First-principles data

[PET-OMat-S (machine-learned potential)] Nb2TiCN2 [I4mm], uniaxial [001] strain of -1.6%: strain energy per atom = 4.208 meV per atom, uniaxial stress (+ tensile, − compressive) = -7.964 GPa
[RPBE] stannite-type SnZnCu2S4, ε_biax = +2.4% in the (100) plane, all other strains zero: strain energy per atom = 9.182 meV per atom, ⟨σ∥⟩ (tension positive) = 2.671 GPa